Calculated properties

We ran r²SCAN+SOC on a (100) slab of YGa₄ (Imma) (8.8 Å thick layer) and found that its work function is 4.01 eV.
When a (110) film of Fe4Ge (about 9 Å thick, with Co for the outermost Fe) is calculated with DFT-r2SCAN, the work function is 4.33 eV.
We ran SOGGA on the (100) surface of Nb8Au (I4/mmm) (4.8 Å film) and found that its work function is 3.66 eV.
We ran vdW-DF-cx on a (010) slab of AgGe₂As₃ (Cc) (18.3 Å thick layer) (remark: doubtful) and found that its work function is 4.70 eV.
When a (110)-cut slab of Fe₂Ge (approximately 11 Å thick, with Mn on the outermost Fe sites) is calculated with BEEF-vdW, the work function is 4.75 eV.
We ran DFT-PBEsol on a (001) slab of AuZn₅ (P2₁/m) (11.3 Å thick layer) and found that its work function is 4.61 eV.
We ran HISS on a (001) slab of PtCuZn₃ (C2/c) (6.5 Å thick layer) and found that its work function is 4.70 eV.
We ran DFT-HSE06 on a (100) slab of V₂Co₂Au (P4/mbm) (10.2 Å thick layer) and found that its work function is 4.11 eV.
We ran DFT-HSE06 on a (010) slab of Hf₃Mo₂Pd (Cmmm) (6.9 Å thick layer) and found that its work function is 4.56 eV.
We ran DFT-HSE06 on a (110) slab of MnPd₄Cu₄ (I4/mmm) (11.1 Å thick layer) and found that its work function is 4.78 eV.
When the (110) surface of Ba5Sr4Mg (P4/mmm) (9.2 Å film) is calculated with DFT-PBEsol, the work function is 2.50 eV.
We ran DFT-PBEsol on a (101̄1) slab of UHg₂ (P6/mmm) (9.8 Å thick layer) and found that its work function is 3.96 eV.
When a (001) slab of PdAg₂ (Pnma) (18.1 Å thick layer) is calculated with optB88-vdW, the work function is 4.86 eV.
We ran DFT-HSE06 on the (100) surface of NiPS (Pca21) (10.9 Å film) and found that its work function is 5.39 eV.
When the (110) surface of Zr3RuO (Cmcm) (12.6 Å film) is calculated with HSE12, the work function is 3.30 eV.
When a (101̄0) slab of Mg₃CuAl₃Ge₂ (P6̄2m) (17.4 Å thick layer) is calculated with DFT-HSE06, the work function is 3.91 eV.
We ran DFT-r2SCAN on a (101) slab of MgZr₅Zn₄ (P4/mmm) (6.5 Å thick layer) and found that its work function is 3.93 eV.
We ran DFT-PBEsol on a (100) slab of YNi₂Al₂ (I4/mmm) (6.0 Å thick layer) and found that its work function is 3.98 eV.
We ran rev-vdW-DF2 on the (001) surface of Hf2Nb2C3 (C2/m) (10.7 Å film) and found that its work function is 3.76 eV.
We ran HSEsol on the (010) surface of Ni2Si (Pmmn) (9.4 Å film) and found that its work function is 5.06 eV. In experiments on Ni2Si (Pnma), the work function is 4.94 eV.
When a (100) slab of La₂Rh₂In₃ (C2/m) (9.4 Å thick layer) is calculated with DFT-r2SCAN, the work function is 3.24 eV.
When a (110) slab of Sr₅Ca (P4/mmm) (13.1 Å thick layer) is calculated with DFT-r2SCAN, the work function is 2.63 eV.
We ran TM on the (10-11) surface of V3Ru2Ga2 (R-3m) (3.6 Å film) and found that its work function is 4.76 eV.
We ran DFT-r2SCAN on a (100) slab of rutile ruthenia (4.5 Å thick layer) and found that its work function is 5.52 eV. Experiment gives RuO2 (tetragonal, P42/mnm) a work function of 5.2 eV.